| crystal | symmetry | theory | Ca RMS displacement per axis at 0 K [angstrom] | In RMS displacement per axis at 0 K [angstrom] | Al RMS displacement per axis at 0 K [angstrom] | S RMS displacement per axis at 0 K [angstrom] |
|---|---|---|---|---|---|---|
| Al1 Ca1 In1 S4 | Cmcm | DFT-r2SCAN | 0.054 | 0.043 | 0.053 | 0.057 |